DFT results

[PET-OMAD-S (machine-learned potential)] ordered Sc0.5Al0.5N (P3m1), under biaxial strain of -0.8% in the (0001) plane: energy relative to the unstrained cell = 1.035 meV/atom, mean in-plane stress, positive in tension = -1.716 GPa
[PET-OMat-S (machine-learned potential)] ordered Sc0.5In0.5N (C2/m), +2.4% axial strain in the [001] direction: energy relative to the unstrained cell = 5.142 meV/atom, uniaxial stress, positive in tension = 5.450 GPa